Simulation summary

According to r2SCAN molecular dynamics, the recoil ejection of N from the surface of clean AlN(101̄0) surface (kick along the outward normal to the N atom, which has 3 N-Al bonds to the surface and is outermost, 0.93 nm² cell at 0 K, one trajectory after a recoil of 11.28 eV) has an atomic-sphere magnetic moment of the N at t = 51.02 fs of 1.77 Bohr magnetons, an atomic-sphere magnetic moment of the N at t = 61.87 fs of 1.83 Bohr magnetons and an atomic-sphere magnetic moment of the N at t = 75.2 fs of 1.88 Bohr magnetons.

According to transition-state theory on r2SCAN+rVV10, the reaction Si-N + H2 → Si-H + H-N of one molecule with one Si-N bond in Si-rich a-SiN:H with 13 at.% H (Si₅₂N₅₆H₁₆ model) (at one 1.79 Å bond picked for a low transition state, with the attacked Si bonded to 2 N and 2 Si, and the leaving N to 3 Si at angles of 112° and 115° to the bond) (remark: not checked against measurements; the glass is a bond-switching model; the attacked bond doesn't fully break; no tunnelling or back reaction) has a log10(A/s⁻¹) at 900 °C (ZPE term included in A) of 12.1.

According to r2SCAN meta-GGA, a regular Al-O bond near the interface of Al2O3 on GaN(0001) (1.6 Å into the amorphous Al2O3 from interface 1, the Ga face, (0001), of GaN against Al2O3, total charge 0, reaction: among the atoms of Al-O + H2, a step that breaks Ga-O, O-Al and H-H and forms Ga-H and O-H) (remark: one path at one site in one model; a more direct path may be much lower; only H's modes are counted; not checked against measurements) has a change in forward barrier height due to zero-point energy, for hydrogen of -0.046 eV, a ZPE correction to the forward barrier (D) of -0.033 eV, a ΔE_ZPE,rev (H) of -0.074 eV, a zero-point energy correction to the reverse barrier for deuterium of -0.053 eV, a zero-point energy correction to the reaction energy, with hydrogen of 0.028 eV and a ZPE correction to the reaction energy (D) of 0.020 eV.

According to ωB97M-V/C-PCM//B3LYP-D4, Si–Si bond scission in SiH₂(OH)-Si(SiH₃)₂GeH₃ (SiGe cluster model) by aqueous F⁻ (3 further explicit waters, etchant at 1 mol/L, associative path) (remark: this method missed its lab check; the change with temperature is unreliable) has a log10 of the Eyring rate constant per bond (s⁻¹) at 80 °C and 1 M etchant of 6.5.